First-principles data

Crystal, Space group, Theory, Remark, Result
ErAgUS₄, "Imma, orthorhombic", r2SCAN+rVV10, -, formation energy with spin-orbit coupling -1.633 eV/atom; states at Fermi level with spin-orbit coupling 0.12 per eV per atom
LiUNpSe₄, "Imma, orthorhombic", r2SCAN+rVV10, -, formation energy with spin-orbit coupling -1.577 eV/atom
Bi₂Sb₃, "Cm, monoclinic", r2SCAN+rVV10, -, formation energy with spin-orbit coupling 0.019 eV/atom
Cs₃Tm₃NpS₈, "R3̄m, rhombohedral", r2SCAN+rVV10, 4f levels left out, formation energy with spin-orbit coupling -2.115 eV/atom
Ba₂PrPaO₆, "P2₁/c, monoclinic", r2SCAN, 4f levels left out, formation energy with spin-orbit coupling -3.553 eV/atom
Ho2UN4, Pbam, r2SCAN, 4f levels left out, formation energy with spin-orbit coupling -1.902 eV/atom